Crystal & Case & Method & Remark & Minimum segregation energy over all sites, relative to a substitutional site in bulk Rh (negative if bound) [eV] \\
\hline
Ni segregated at the Σ3 (111)[1-10] symmetric tilt grain boundary in fcc Rh & area per solute atom of 0.75 nm² & RPBE & the same calculation in r2SCAN missed its lab check & -0.03 \\
Ru segregant at the N-terminated Rh(111)/TiN(111) coincidence interface & 1 solute per 1.00 nm², 16:13 surface unit cell match, twist angle 13.9°, TiN strain -0.4% and -0.4% & RPBE & not checked against measurements; an idealized interface, with no sites tried inside the TiN & -0.10 \\